Calculated properties

VWGeSi3 in P4mm by PBEsol -> volume 13.3 Å³ per atom
Mo2CSi in P-6m2, no. 187, (11-20) face, 4.4 Å film by HISS (remark: doubtful: it includes the strain energy of another functional's geometry) -> surface energy σ 2.75 J/m²
TeAsCl in P3m1 by r²SCAN+D3(BJ) -> enthalpy of formation -0.40 eV/atom
Li2SiO3 in Cmc21, no. 36, (110) face, 9.3 Å film by r²SCAN -> calculated minimum direct band gap 4.980 eV